Simulation summary

Sn2Ge3 (C2/m), Si_{Ge} defect (site 2 of 3), 1 in 18
functional: HSE06
remark: doubtful: the average over energy may be far from the value at the Fermi level itself, and can even change the other way
DOS within ~0.4 eV of EF: 0.045 states/eV per atom

MnPdTe2 (R3m)
functional: LDA
DOS within ~0.2 eV of EF: 0.463 states/eV per atom
average electron speed at the Fermi level: 4.644 10⁵ m/s
spin polarization near EF: 30.01 %
maximum local spin moment: 3.461 μ_B

CoNi (P-6m2)
functional: PBEsol+DMFT
largest screened d-shell local moment in the paramagnetic phase: 0.925 μ_B
maximum instantaneous local moment of a d shell: 1.647 μ_B
quasiparticle mass enhancement 1/Z: 2.333

BaCu2P2 (P4/nmm)
functional: r2SCAN+SOC
DOS within ~0.4 eV of EF: 0.352 states/eV per atom

Rb2NaRhCl6 (P-3m1), (10-10) surface, 12.0 Å film
functional: MS2
remark: doubtful: it includes the strain energy of another functional's geometry
surface energy: 0.11 J/m²

Ta3W2Mo4 (P-3m1), Ti_{Ta} defect (14-fold site), 1 in 12
functional: r2SCAN
DOS within ~0.4 eV of EF: 0.521 states/eV per atom

In2Ga4Te5Se, freestanding sheet
functional: LDA
calculated maximum gap around the Fermi energy: 1.396 eV
calculated energy of the lowest unoccupied state relative to the highest occupied state: 1.396 eV

PbCdSn2Te4 (C2/m)
functional: r2SCAN+rVV10
volume per atom: 31.3 Å³ per atom

WMoGe4 (Cmmm)
functional: PET-OMAD-S (machine-learned potential)
ΔEf: -0.14 eV per atom

Li2CdSiTe2Se2 (C2)
functional: LDA
ΔEf: -0.63 eV per atom

CuCo2Te4 (I41/amd), Cu_{i}^0 defect, 28-atom cell, from the pure elements
functional: PBEsol
formation enthalpy: 0.93 eV

WCo3Al2 (P4/mmm)
functional: r2SCAN
DOS within ~0.2 eV of EF: 0.397 states/eV per atom

ceria (CeO2) (Fm-3m), C substituting for O, 1 in 32
functional: HSE06
remark: doubtful: it includes the strain energy of another functional's geometry
energy of substitution: 9.17 eV

cobaltite (CoAsS), (010) surface plane, 11.0 Å film
functional: HSEsol
ionization potential: 5.56 eV

Mg5RhAg (P4/mmm), Pd_{Rh} defect, 1 in 4
functional: SevenNet-l3i5 (machine-learned potential)
energy of substitution: -0.27 eV

Bi2Te3-type In2Te3 (R-3m)
functional: SG4
DOS within ~0.4 eV of EF: 0.363 states/eV per atom

MgAg2Zn (Fm-3m), Ca_{Mg} defect, 1 in 8
functional: r2SCAN
energy of substitution: 0.18 eV

(010) Y2S2Se surface (Immm), 10.7 Å film
functional: PBEsol
surface energy: 0.47 J/m²

Mg8Bi (I4/mmm), (100) surface, 9.7 Å film
functional: HSE06
work function: 3.53 eV

Fr2ZnCdAs2 (Amm2)
functional: PBEsol
volume per atom: 33.0 Å³ per atom

(001) In2BiTe surface (Cmcm), 12.3 Å film
functional: PBEsol
work function: 4.08 eV

CaPdZnGa (R3m), (11-20) surface, 8.7 Å film
functional: r2SCAN
work function: 3.85 eV

(010) HfAu5 surface (Cmmm), 6.0 Å film
functional: HSE06
work function: 4.97 eV

RbNa2SbO4 (I-42m)
functional: r2SCAN+D3(BJ)-ATM
ΔEf: -1.77 eV per atom